First-principles data

Crystal & Symmetry & System & Functional & Remark & Result \\
\hline
wurtzite GaN with Ca on 8.33% of the cation sites and Nb on 4.17% of the cation sites & - & stress-free, one quasi-random Ga42Ca4Nb2N48 cell & DFT (r2SCAN) & not checked against measurements & static dielectric constant perpendicular to c at fixed strain 10.46; static relative permittivity ε$_{r}$ along c at constant strain 11.70 \\
HfO$_{2}$ & Pca2$_{1}$, orthorhombic & complex of nitrogen on the oxygen site and tantalum on the hafnium site ($\mathrm{N_{O}}$–$\mathrm{Ta_{Hf}}$), most stable configuration of each charge state & DD-r2SCAN & not checked against measurements & V$_{rel}$ (q = +1, E$_{F}$ = VBM) -1.9 Å³; relaxation volume of the defect with charge +1, electron chemical potential at the CBM 0.0 Å³ \\